Computed values

Q: What does GGA-PBEsol give for AuAlS₂ in P2/c, #13 (+2.25% uniaxial strain along [001])?
A: The strain energy is 3.151 meV atom⁻¹ and the uniaxial stress σ (positive in tension) is 2.398 GPa.

Task: estimate the r²SCAN result for double perovskite tricalcium tungstate (+2.25% shear strain between [100] and [010]).
Answer: lowest optical phonon frequency at Γ (imaginary shown as negative) 73.13 1/cm, direction-averaged optical dielectric constant 4.045 and isotropically averaged refractive index n(λ → ∞) 2.011